Computed values

diamond cubic elemental silicon, Ge_{Si}–Te_{Si} center, charge +1, spin 1/2, about C3v symmetry, nucleus: Si with 4 Si at 2.35 to 2.36 Å, 3.61 Å from the atom with the most spin, mean of 3 alike; PBEsol on HSE06 geometries (remark: probably depends on the cell's size; sensitive to the k-mesh; the isotropic part lacks core polarization); isotropic hyperfine interaction with the ²⁹Si nucleus: -4.50 MHz; A_dip(²⁹Si) (A∥ = A_iso + 2A_dip): 0.14 MHz
4H-SiC [P63mc], vanadium (V, which isn't a vacancy) on Si's site, 4H polytype, charge 0, spin 1/2, on the quasi-cubic site of Si, about Cs symmetry, nucleus: Si with 4 C at 1.87 to 1.90 Å, 3.13 Å from the atom with the most spin, mean of 4 alike; PBEsol on HSE06 geometries (remark: a mean over unlike nuclei or directions; not a gapped ground state in this method; the isotropic part lacks core polarization); isotropic hyperfine interaction with the ²⁹Si nucleus: -26.8 MHz; A_dip(²⁹Si) (A∥ = A_iso + 2A_dip): -1.39 MHz